Calculated properties

We ran r2SCAN+U on AlMnO₃ in P1̄, triclinic and found that its O a-axis RMS displacement at 298 K is 0.063 angstrom, its √⟨u_b²⟩ of O at 298 K is 0.062 angstrom and its O c-axis RMS displacement at 298 K is 0.064 angstrom.